| Formula | Functional | Remark | Bond dissociation energy D_0 [eV] |
|---|---|---|---|
| gas-phase dissociation SbH(NHMe)2 → SbH(NHMe) + NHMe | CCSD(T)//ωB97X-D3(BJ) | not checked against measurements | 2.51 |